Computed values

According to r2SCAN on r2SCAN+rVV10 geometries, a freestanding Hf0.5Zr0.5O2 membrane with (001) faces and 3 cation layers, derived from the polar oIII polymorph (Pca2_1) (polar axis c, Hf and Zr in alternate planes, 1×2 cell, with 1 × (O²⁻ added on the positive face and O²⁻ taken off on the negative face) per 53 Å² cell, faces named by its polarization as cut) (remark: not checked against measurements; the film left that phase as it relaxed, and what it became depends on the search) has a surface excess energy per unit area relative to the parent crystal, averaged over both sides of 1.485 J m⁻², an energy with respect to the bulk monoclinic (P21/c) phase of 872.6 meV per cation, a (E − E_bare)/N for N charge pairs placed on the film's surfaces of -5.373 eV and a vacuum level of the positively polarized surface relative to the negatively polarized surface of 0.44 eV.
According to HSE06 on r2SCAN+rVV10 geometries, a free-standing (001) film of 8 cation layers cut from tetragonal (P42/nmc) ZrO2 (indexed on a 3.6 × 3.6 × 5.2 Å cell, with 2 × (O replaced by 2 F) on each face per 26 Å² cell) (remark: not checked against measurements; the film left that phase as it relaxed, and what it became depends on the search) has a slab excess energy over the bulk crystal and isolated HF and H2O at 0 K, divided by the combined area of both faces of -1.211 J m⁻², an energy with respect to the bulk monoclinic (P21/c) phase and isolated HF and H2O molecules at 0 K of -148.9 meV per cation, a formation energy of the F-substituted slab from the clean slab and HF with loss of H2O, per O replaced by 2 F (negative if favourable) of -2.005 eV and a magnitude of the vacuum-level step across the film of 0.01 eV.
At the HSE06 on r2SCAN+rVV10 geometries level, a free-standing (001) film of 6 cation layers cut from tetragonal (P42/nmc) HfO2 (indexed on a 3.6 × 3.6 × 5.2 Å cell, with 1 HCl taken up on each face per 25 Å² cell) (remark: not checked against measurements; the film left that phase as it relaxed, and what it became depends on the search) shows a surface excess energy per unit area relative to the parent crystal and gaseous HCl at 0 K, averaged over both sides of 0.094 J m⁻², an E_rel w.r.t. monoclinic P21/c bulk and HCl(g) at 0 K of 179.5 meV per cation and a binding energy per adsorbed HCl relative to the pristine film (negative for favorable binding) of -1.960 eV.